{"formula": "InGaZnO4 in the amorphous state", "case": "Zn atom (bonded to 4 O; 3.41 Å from the defect) at interstitial H (charge +1; as a hydroxyl; nearest metals Ga at 2.3 Å, Zn at 2.4 Å, Zn at 2.6 Å, In at 2.8 Å and In at 2.8 Å)", "xc": "HSE06 on r2SCAN geometries", "remark": "such values missed their lab check; a learned potential made the glass; includes a lasting rearrangement of the glass", "⁶⁷Zn quadrupole coupling C_Q (eQV_zz/h) [MHz]": -14.9}